hafnium zirconium molybdenum nitride Hf₂ZrMo₃N₆ [P6̄2m]
functional: HSE
calculated energy gap: 0.0 eV

C [Fd3̄m]
functional: HSE
calculated energy gap: 5.4 eV
experiment: band gap = 5.5 eV (diamond, bulk)

B19 TiAu martensite (100) surface, 4.6 Å film
functional: HSE12s
calculated energy gap: 0.0 eV

CoNiW2P4 [P-3m1], (11-20) surface, 8.2 Å film
functional: HSE
calculated energy gap: 0.0 eV

tetragonal BaO₂ (100) surface [I4/mmm], 9.4 Å film
functional: HSE
calculated energy gap: 2.7 eV

Ti₄WCo₃ intermetallic [P4/mmm], (110) slab, 6.4 Å film
functional: HSE
calculated energy gap: 0.0 eV

Sc₂PTe₂ [R3̄m], atomically thin sheet, 3 layers
functional: rVV10
calculated energy gap: 0.0 eV

magnesium tin selenide Mg₃SnSe₄ [I4̄2m], (100) slab, 12.3 Å film
functional: HSEsol
calculated energy gap: 0.9 eV